We ran PBE0 on BiSb3S2Te4 [Cm] (+1.6% uniaxial strain along [100]) and found that its calculated energy band gap is 0.88 eV.
When ordered PdSe0.5S1.5 [Pc] (+0.8% biaxial strain in the (001) plane) is calculated with rev-vdW-DF2, the calculated energy band gap is 0.00 eV.
When Mg3SeTe2 [P3m1] (-0.5% biaxial strain in the (0001) plane) is calculated with PBE, the calculated energy band gap is 1.90 eV.
When Pb2TiSnO6 [Fm-3m] is calculated with PBEsol, the calculated energy band gap is 2.47 eV.
When FeNbS4 [P-6m2] is calculated with LDA, the calculated energy band gap is 0.00 eV.
We ran HSE06 on MnSiO3 [R-3] and found that its calculated energy band gap is 5.28 eV.
When Li3SbS3 [R3c] is calculated with r²SCAN+D4, the calculated energy band gap is 2.83 eV.
When ordered Cd0.875Zn0.125S [P3m1] is calculated with PBEsol, the calculated energy band gap is 1.11 eV.
We ran LDA on gallium oxide [R3m] (on the lattice of Al2O3) and found that its calculated energy band gap is 3.08 eV. As measured, unstrained Ga2O3 (β, C2/m) has a band gap of 4.85 eV (approximate).
When W3MoO12 [I4mm] (-0.75% biaxial strain in the (100) plane) is calculated with r2SCAN, the calculated energy band gap is 0.70 eV.
When Ti4CoAlN2 [P-6m2] (at 3 GPa) is calculated with LDA, the calculated energy band gap is 0.00 eV.
When Hf3S4Se2 [P-3m1] (+2% biaxial strain in the (0001) plane) is calculated with r2SCAN, the calculated energy band gap is 0.75 eV.